When GdPd2In (Fm-3m, cubic) ((001) in-plane biaxial strain of +2%, no out-of-plane cell relaxation) is calculated with PET-OMat-S (machine-learned potential), the strain energy per atom is 9.408 meV/atom and the average in-plane stress (tensile positive) is 3.557 GPa. When Al4PAs3 (Pmm2, orthorhombic) (uniaxially strained by -4.5% along [001]) is calculated with LDA, the strain energy per atom is 9.973 meV/atom and the uniaxial stress (+ tensile, − compressive) is -3.038 GPa. When Al5P3As2 (R3m, rhombohedral) (-2.4% (0001) biaxial strain) is calculated with GFN1-xTB (tight binding), the strain energy per atom is 12.09 meV/atom and the average in-plane stress (tensile positive) is -3.913 GPa. We ran PBEsol on RbPtO6I (P312, trigonal) ((11-20) in-plane biaxial strain of +1.6%, no out-of-plane cell relaxation) and found that its strain energy per atom is 3.214 meV/atom and its average in-plane stress (tensile positive) is 1.884 GPa. When silver aluminum selenide (AgAlSe2) (P3m1, trigonal) (uniaxially strained by -0.75% along [1-100]) is calculated with PBEsol, the strain energy per atom is 0.314 meV/atom and the uniaxial stress (+ tensile, − compressive) is -0.628 GPa. We ran PBEsol on GaAlN2 (R3m, rhombohedral) (-1% (10-10) biaxial strain) and found that its strain energy per atom is 2.749 meV/atom and its average in-plane stress (tensile positive) is -4.071 GPa. We ran BLYP on NaHf2N3 (P-3m1, trigonal) (-0.5% (0001) biaxial strain) and found that its strain energy per atom is 1.080 meV/atom and its average in-plane stress (tensile positive) is -2.289 GPa. We ran PET-OMat-S (machine-learned potential) on GeO2 (Ima2) (+1% uniaxial strain along [100]) and found that its strain energy per atom is 0.266 meV/atom and its uniaxial stress (+ tensile, − compressive) is 0.443 GPa.